Simulation summary

When Ca$_3$GeSe$_4$ (space group Pmm2) is calculated with r2SCAN+rVV10, the electron effective mass m* is 0.41 m_e.
We ran DFT-r2SCAN on RbAc(HF$_2$)$_2$F$_2$ (space group C2/c) and found that its m$_h$* along c is 3.4 m_e.
We ran DFT-r2SCAN on Ce$_4$ZrO$_{10}$ (space group R$\bar{3}$m) and found that its m$_e$* (∥ ab) is 12 m_e.
We ran DFT-r2SCAN on Sr$_2$PaH$_8$ (space group Immm) and found that its m(Pa) is 0.74 μB.
We ran DFT-r2SCAN on BaMg$_5$Au$_3$ (space group Cmcm) and found that its bulk elastic modulus is 52 GPa.
We ran r2SCAN + spin-orbit coupling on Ta$_3$Sb(PO$_4$)$_6$ (space group R3) and found that its band gap E$_g$ including spin-orbit coupling (r2SCAN) is 2.63 eV.
We ran DFT-r2SCAN on ThVO$_4$Br (space group C2/m) and found that its m$_e$*[100] is 4.0 m_e, its effective mass of electrons along the crystallographic b axis is 6.0 m_e and its m$_e$* (⊥ ab) is 7.4 m_e.
When C$_{27}$H$_{34}$N$_6$RuSi$_3$ (space group R3) is calculated with r2SCAN+rVV10 shifted to the HSE06 gap, the n$_∞$ is 1.79, the optical dielectric constant is 3.21, the 589 nm refractive index is 1.85, the birefringence Δn at long wavelengths is 0.013, the birefringence Δn at 589 nm is 0.017 and the Abbe no. is 18.